## GaAl4YN6 (P3m1)
DFT-PBEsol results
calculated energy gap: 2.48 eV

## Al2Cu5Rh (R-3m)
rev-vdW-DF2 results
calculated energy gap: 0.00 eV

## ZrHf3Si4 (Cmc21)
DFT-PBEsol results
calculated energy gap: 0.00 eV

## CdKI3 (Pm-3m)
LAK results
calculated energy gap: 0.42 eV

## AlScGaInO6 (Cm)
BLYP results
calculated energy gap: 2.32 eV

## B2 AuCd (Pm-3m), +1% biaxial strain in the (110) plane, other dimensions held
DFT (LDA) results
calculated energy gap: 0.00 eV

## CdMgGeSiO6 (R3), (0001) in-plane biaxial strain of -3%
DFT-PBEsol results
calculated energy gap: 3.38 eV

## HfTi3Nb2N6 (P4/mmm)
DFT (LDA) results
calculated energy gap: 0.00 eV